Computed values

We ran r2SCAN on a-In-Zn-O (In:Zn = 1:1) containing an O_i defect (q = -1, bond distances in Å: O-Zn 1.97, O-Zn 2.04, O-In 2.14) (remark: a learned potential made the glass) and found that its Bader charge on that O atom is -0.88 e. When amorphous In-Sn-Zn-O (In:Sn:Zn = 3:1:2) is calculated with DD-PBE0 (remark: a learned potential made the glass; not checked against measurements), the optical dielectric constant is 3.98. When N adatom layer on the (111) face of molybdenum (slab area 1.2 × 10⁻¹⁴ cm² per cell) is calculated with rev-vdW-DF2 (remark: the surface itself rearranges), the average formation energy per adsorbed species at 20.8 per square nanometre, relative to N2 in the gas phase is -0.71 eV. When RuCl4(ads) → RuCl3(ads) + Cl(ads) on Al-terminated RuAl(100) is calculated with harmonic transition-state theory on r2SCAN+rVV10//rev-vdW-DF2 (remark: the same calculation in rev-vdW-DF2 missed its lab check on barriers; may be bound too weakly, as this method favours another spin), the log10 of the forward rate coefficient in s⁻¹ at 200 °C is 7.1, the log10 of the forward rate coefficient in s⁻¹ at 300 °C is 8.2, the log10 of the forward rate coefficient in s⁻¹ at 400 °C is 8.9 and the log10 of the probability of reaction per surface impingement from the gas at 300 °C is 0.0. We ran ωB97M-V//ωB97X-D3(BJ) on gaseous TiClBr2⁻ (anion of: dibromochlorotitanium) and found that its spin multiplicity of the ground state is 3. When CO on an otherwise clean Ni(111) surface (molecularly adsorbed at 1.20 per nm²) is calculated with r2SCAN+rVV10 (remark: this method missed its lab check), the adsorption energy E_ads (negative = exothermic) is -2.03 eV. When the reaction Ta(N(CH3)2)N* → TaN* + N(CH3)2* on N-terminated ε-TaN(10-11) is calculated with optB88-vdW//rev-vdW-DF2 (remark: the same calculation in rev-vdW-DF2 missed its lab check), the transition-state energy relative to the adsorbed reactant is 0.65 eV. When the reaction CH2FCH=CH2(g) → CH2FCCH2(g) + H(g) (parent molecule: 3-fluoropropene) is calculated with B2GP-PLYP-D3(BJ)//ωB97X-D3(BJ) (remark: not checked against measurements), the dissociation energy at 0 K is 4.58 eV. We ran LC-ωPBE-D3(BJ)/SMD//B3LYP-D4 on the aqueous cleavage of the Si-O bond of SiF-O at a corner of the cage Si4O6, whose other corners bear H (a cluster model of SiO2) by H3PO4 (plus 3 explicit H2O, etchant conc. 1 M, proceeding associatively) (remark: this method missed its lab check; the change with temperature is unreliable) and found that its lg(k/s⁻¹) per bond from Eyring theory at 80 °C and c(etchant) = 1 mol/L is 5.7 and its lg(k/s⁻¹) per bond from Eyring theory at 160 °C and c(etchant) = 1 mol/L is 5.1. We ran r2SCAN + T-matrix and Boltzmann transport on gold incorporated on the indium sublattice in GaInO4Zn (No. 160) (ordered approximant, +2 charged defect, excl. free-carrier scattering, directional avg.) (remark: this method missed its lab check on dopants that give free carriers; the defect's scattering is probably a little low; the change in the bonds probably reaches beyond the atoms calculated; the real, disordered material conducts heat much less well) and found that its lattice thermal conductivity κ_L (300 K, 1e17 defects/cm³) is 24.8 W/(m K), its κ_L at 300 K with 1 × 10¹⁸ defects/cm³ is 24.7 W/(m K), its lattice thermal conductivity (LTC) with 1 × 10^19 defects/cm^3 at T = 300 K is 24.2 W/(m K), its κ_L at 300 K with 1 × 10²⁰ defects/cm³ is 21.0 W/(m K) and its phonon thermal conductivity at 300 K and a defect density of 1 × 10²¹ cm⁻³ is 12.5 W/(m K). We ran ωB97M-V//ωB97X-D3(BJ) on electron-impact ion-pair dissociation of gas-phase [CuBr]2 into CuBr⁺ and CuBr⁻ (remark: not checked against measurements) and found that its thermodynamic energy threshold E_thr at 0 K is 10.42 eV. When the band of the umbrella of CH3 bonded to N (3 modes per cell) at the reacting site after the step N-H* + Hf(NEtMe)4 → N-Hf(NEtMe)3* + HNEtMe on β-Si3N4(0001) with 6.0 NH2 and 6.0 NH per nm² (1.5 nm² cell) is calculated with PBEsol (remark: such values missed their lab check in r2SCAN+rVV10; the product may have lower forms), the harmonic band position averaged over modes with intensities as weights is 1368 cm^-1. When wurtzite Al0.67Sc0.33N:Ca (12.5% of cation sites) with compensating N vacancies (4.17% of N sites) (σ = 0, Al26Sc16Ca6N46 SQS (one configuration), homogeneous P reversal, wurtzite → h-BN-like → inverted wurtzite) is calculated with HSE06 on r2SCAN+rVV10 geometries (remark: not checked against measurements), the ΔE_sw (switching barrier) is 44.8 meV per formula unit. We ran rev-vdW-DF2//r2SCAN+rVV10 on the reaction Ni(CH3CN)2* + 2 Cl* → Ni vacancy + NiCl2(CH3CN)2(g) at a top Ni atom (originally bonded to 5 Cl) on NiCl2(10-14) (periodic surface cell, 1.44 nm² in area) (remark: not checked against measurements; another spin state is close in energy; its electronic state is in doubt) and found that its desorption energy (E_des) of the etch product is 2.06 eV. When AlN (wurtzite), Y content 50% of cation sites (fully relaxed Al24Y24N48 supercell, one special quasi-random structure) is calculated with r2SCAN+rVV10, the CN_eff(Al) is 3.8, the average bond length of Al is 1.924 angstrom, the CN_eff(Y) is 4.1, the average bond length of Y is 2.260 angstrom, the CN_eff(N) is 3.3 and the average bond length of N is 2.023 angstrom. We ran r2SCAN+rVV10 on the reaction Mg(C5H5)2(g) + H* → MgC5H5* + C5H6(g) (exchange with a surface group; the molecule's C atom bonds to the surface group's H atom, and the rest of the molecule stays on the surface) at a surface P atom on H-covered InP(001)-2×2 (a single H on every dimer, surface cell of 1.39 nm²) (remark: not checked against measurements) and found that its surface reaction barrier from the adsorbed reactant, E_act is 0.73 eV, its ΔE_TS with reactants at infinite separation as reference is -0.18 eV, its energy barrier of the reverse surface reaction, from adsorbed products is 0.18 eV and its overall reaction barrier, maximum energy rise from any state to a subsequent state, including product desorption is 1.06 eV.